r²SCAN+rVV10 gives the reaction Si-H* + Hf(MeCp)2Me(OMe) → Si-Me* + HfH(MeCp)2(OMe) (Hf(MeCp)2Me(OMe) = methoxo(methyl)bis(methylcyclopentadienyl)hafnium) on 4H-SiC(0001), with one H on each top Si atom (0.98 nm² cell) (remark: on the hexagonally stacked one of this polytype's two terraces) a length of the new Si-C bond in the product of 1.87 Å.